CrPdGe (space group P-62m); r²SCAN; density: 8.25 g/cm³; energy above competing phases: -11 meV/atom; cohesive energy: 4.11 eV/atom; states at Fermi level: 0.35 per eV per atom
La5Al12 (space group I-4m2); r²SCAN; magnetic moment: 0.00 μB per atom
Ir4Ge3 (space group I4/mmm); r²SCAN; formation energy: 0.10 eV per atom
MoCuSi2 (space group P4/nmm); r²SCAN; magnetic moment: 0.00 μB per atom
BaYCuFeO5 (space group P4mm); r²SCAN+U; magnetic moment: 0.00 μB per atom
CaGa4As4 (space group P-3m1); r²SCAN+rVV10; computed least direct gap: 0.49 eV
Ba2Fe2O5 (space group Cmcm); r²SCAN; magnetic moment: 0.00 μB per atom
MgBe2H6 (space group C2/c), species: H2, start: crystal; r²SCANh (remark: the crystal is unstable); energy to give off H2: 0.24 eV per molecule
SrAuSnF7 (space group Ima2); r²SCAN; volume: 15.1 Å³ per atom
Mn2Sn2O5 (space group Pc); r²SCAN+U+rVV10; formation energy: -1.86 eV per atom
Ba2CuInS4 (space group P21); r²SCAN; magnetic moment: 0.00 μB per atom
RhVS4 (space group P-3m1); r²SCAN+rVV10; volume: 20.0 Å³ per atom
GaZr2MoN5 (space group P1); r²SCAN; formation energy: -1.18 eV per atom
MgAlH5 (space group P21/c); r²SCAN; mean energy to give off all its H2: 0.42 eV per molecule; mass that it can give off as H2: 8.95 %
LaHfNbO5 (space group P3); r²SCAN; formation energy: -3.36 eV per atom
Ti7Nb2Mn12AlSn2 (space group P-3m1); r²SCAN; formation energy: -0.13 eV per atom
Ca6Ti5VN12 (space group Pmm2); r²SCAN; volume: 13.2 Å³ per atom
N2SeS2Cl (space group Pbca); HSE06+D3; magnetic moment: 0.00 μB per atom
CoFeF5 (space group P-1); r²SCAN+U; volume: 12.7 Å³ per atom
Nb4BiSe (space group P4mm); r²SCAN; density: 8.64 g/cm³; cohesive energy: 5.41 eV/atom; states at Fermi level: 0.573 per eV per atom
Fe4CoAl4Si (space group Pm); r²SCAN; computed band gap: 0.00 eV
copper oxysulfate (space group Fddd); a study of an altermagnet's splitting in HSE06 (with r²SCAN+U's k-mesh correction) (remark: from a coarse k-mesh); mean altermagnetic splitting in HSE06: 0.074 eV
LaSc2N3 (space group P-3m1); r²SCAN; formation energy: -1.78 eV per atom
Ti2RuO5 (space group P21/c); r²SCAN+U; magnetic moment: 0.00 μB per atom
Mn3CuGa2 (space group P-3m1), (10-12) slab; r²SCAN; surface energy: 1.25 J/m²
yttrium monocarbide (space group Pna21); r²SCAN+rVV10; density: 4.90 g/cm³; energy above competing phases: 26 meV/atom; cohesive energy: 6.48 eV/atom; states at Fermi level: 0.31 per eV per atom
Al2(CN2)3 (space group R-3c), (10-11) surface; r²SCAN; surface energy: 0.67 J/m²
tricobalt tetraselenide (space group C2/c); r²SCAN; density: 6.93 g/cm³; energy above competing phases: 40 meV/atom; cohesive energy: 3.77 eV/atom; states at Fermi level: 0.06 per eV per atom; vs measured: Co3Se4 (bornhardtite, Fd-3m): density = 6.17 g/cm³
La3Si3Sb (space group P-1); r²SCAN; computed band gap: 0.00 eV
K3Mn5Al2Ti2O18 (space group P1); r²SCAN+rVV10; volume: 13.6 Å³ per atom
orthorhombic BiSbSe3; r²SCAN; electronic permittivity by r2SCAN: 15.12
Zn2InAsN4 (space group Pc); HSE06; computed least direct gap: 2.30 eV